Simulation summary

| compound | symmetry | case | theory | remark | result |
|---|---|---|---|---|---|
| WMg₃N₄ | Pmn2₁ | - | an optimally tuned hybrid (PBE-based) | - | optimally tuned short-range exact-exchange fraction 20.5 %; second central moment of the Wannier function used in the tuning procedure 1.64 Å² |
| NbTi₂AlSr₄O₁₂ | I4/mmm | - | HSE | - | theoretical energy gap 3.45 eV |
| CoTeO₄ | P2₁/c | - | r2SCAN+U | - | calculated density 6.18 g cm⁻³; E_compound − E_competing phases -74 meV/atom |
| Cu3Au-type Pt₃Ti(1 1 1) surface | - | - | r²SCAN | on (111), O next to Ti, H to Pt | r2SCAN dissociative adsorption energy of H₂O (adjacent fragments) -1.36 eV |
| Bi₂TlO₆ | P4₂/mnm | - | r²SCAN | - | V/N 14.6 Å^3/atom |
| Al₂Ir₃Ti | P3̄m1 | neutral vacancy on the Ti sublattice (VTi) | r²SCAN | - | total magnetic moment difference (cell with one vacancy minus perfect cell) -4.02 μ_B |
| GaSc₃Cs₄P₈S₂₈ | C2 | - | HSEsol | - | bandgap calculated with spin–orbit coupling (SOC) 3.22 eV; calculated density 2.72 g cm⁻³; E_compound − E_competing phases 4 meV/atom |
| Ti2PdCu2 | P4/nmm | - | r²SCAN | - | shear modulus μ 68 GPa; Young's modulus 178 GPa |
| alpha-arsenic(II) sulfide | - | Mo incorporated on the As sublattice (MoAs) | r2SCAN+rVV10, against HSE06's band edges | - | donor level below the CBM 1.44 eV; acceptor level position above E_v 1.60 eV; depth of the defect's deepest level from the nearer band edge 0.82 eV |
| AlGaAsP | R3m | O at an interstitial site (Oᵢ) | the study of a defect (r2SCAN, against HSE06's band edges) | - | defect formation energy (DFE) with E_F at the center of the band gap, under defect-favoring growth conditions 2.42 eV; midgap interstitial formation energy E_form relative to the elemental phase -2.20 eV |
| Ag₂Y(1 1 2) surface | I4/mmm | - | r²SCAN | - | E_surf 1.15 J/m² |
| Ir₃Co₅(2 2 1) surface | C2/c | - | r²SCAN | - | electron work function 4.98 eV |